formula & system & functional & remark & result \\
\hline
diamond cubic silicon & oxygen at an interstitial site neighboring a substitutional nitrogen atom, charge 0, C1 symmetry, local vibrational mode: the highest of 4, an asymmetric Si-O-Si stretch & r2SCAN & - & harmonic wavenumber 1078 cm-1; harmonic wavenumber (64-site cell, one k-point) 1082 cm-1; harmonic wavenumber (¹⁸O in place of ¹⁶O at the defect's O) 1029 cm-1 \\
SiO$_{2}$(101) (α-cristobalite, 4.9 single silanols/nm²) & band of the bend of CH bonded to two C and Hf (mixed with the C-C stretch of CH bonded to two C and Hf; the 3rd highest in wavenumber of 5 such; 2 modes per cell) at the reacting site before the step O-Hf(C5H5)(NMe2)2* → O-HfH(C5H5)(NMe2)* + MeN=CH2 (earlier: HfCp(NMe2)3 binds at O-H and loses NMe2 as HNMe2), slab model with a cell area of 1.6 nm² & rev-vdW-DF2 & such values missed their lab check in r2SCAN+rVV10 & harmonic wavenumber (intensity-weighted mean) 1006 cm-1 \\